r2SCAN+rVV10 run on adsorbate-free hexagonal La2O3(0001), surface O atom (bonded to 3 La, and to Hf of the adsorbate; 0.4 Å above the adsorbate-free surface's top heavy atom) beside intact adsorbed HfCl4, coverage 0.83 per nm² finished: shortest bond length O-La = 2.52 Å, longest bond length O-La = 2.68 Å, bond length O-Hf (to the adsorbate) = 1.89 Å